ordered Ta₀.₅Nb₁.₅S₅ in P1, no. 1 by DFT (r2SCAN) => E_f -0.89 eV/atom
B5P3AsSb in R3m, S substituting for P (site 3 of 3), 1 in 12 by SCAN+rVV10 (remark: doubtful: it includes the strain energy of another functional's geometry) => substitution energy E_sub 1.63 eV
K2Ag2GeSe4 in Fddd, (010) surface, 13.7 Å film by SG4 (remark: doubtful: it includes the strain energy of another functional's geometry) => surface formation energy 0.20 J/m^2
Ga₂AuSe₄ in P4̄2m, no. 111, silicon replacing gallium, site fraction 1/8 by hybrid DFT (HSE06) => substitution energy E_sub 0.03 eV